DFT results

crystal, space group, system, theory, E_surf [J/m²]
SmNi2P2, I4/mmm, "(116) surface, no spin", r2SCAN meta-GGA, 1.23